formula  space group  theory  remark  result
LiSrYS3  C2/m, monoclinic  DFT-r2SCAN  -  r2SCAN E_g w/o SOC 2.07 eV
SrLaCo2Si2  P4mm, tetragonal  DFT-r2SCAN  -  mean net atomic charge of Sr from Bader analysis 1.23 e; mean net atomic charge of La from Bader analysis 1.05 e; mean net atomic charge of Co from Bader analysis -0.62 e; mean net atomic charge of Si from Bader analysis -0.52 e
orthorhombic BaVS3  Cmc21, orthorhombic  DFT-r2SCAN  -  average spin moment m_s per V site including the moments it induces 1 Bohr magnetons
NbMnCo4  F-43m, cubic  DFT-r2SCAN  -  optical dielectric constant (real part, 633 nm) -2.0; imaginary dielectric function ε_2(633 nm) 27
ScMg2Pd  F-43m, cubic  DFT-r2SCAN  -  heat of formation -0.40 eV atom⁻¹
Y3In4Ge  I4/mcm  DFT-r2SCAN  -  R at λ = 450 nm 53 %; R at λ = 550 nm 52 %; R at λ = 633 nm 56 %; R at λ = 650 nm 56 %
La3AlVSe7  P63, hexagonal  r²SCAN+rVV10  -  elastic shear modulus 25.4 GPa; Young's modulus (Y) 65.8 GPa; negative ratio of transverse to axial strain 0.29; ρ 5.69 g/cm3; bulk modulus 53.2 GPa; universal anisotropy index (5G_V/G_R + K_V/K_R − 6) 1.4
La2BeSiN  P21/m  DFT-r2SCAN  -  interband ε_2 averaged over 800–2500 nm 16
C8H8NO9Pr  P-1, triclinic  r²SCAN+rVV10  -  conduction-band effective mass 4.10 m_0
Sr2CaMnO6  Pm, monoclinic  r²SCAN+U  -  mean atoms-in-molecules (AIM) basin volume for Sr 16.9 Å3; mean atoms-in-molecules (AIM) basin volume for Ca 11.0 Å3; mean atoms-in-molecules (AIM) basin volume for Mn 6.6 Å3; mean atoms-in-molecules (AIM) basin volume for O 13.8 Å3
Ba2ZrGeO6  Fm-3m, cubic  DFT-r2SCAN  -  B/G 1.64; longitudinal sound velocity 6.88 km s⁻¹; transverse speed of sound 3.99 km s⁻¹; mean sound speed 4.43 km s⁻¹; Debye temperature 557 K; minimum lattice thermal conductivity 1.5 W m-1 K-1
Zr3NbMn8  Cm, monoclinic  DFT-r2SCAN  metallic, and in good metals electrons carry most of the heat  B/G 1.02; longitudinal sound velocity 5.22 km s⁻¹; transverse speed of sound 3.40 km s⁻¹; mean sound speed 3.73 km s⁻¹; Debye temperature 439 K; minimum lattice thermal conductivity 1.0 W m-1 K-1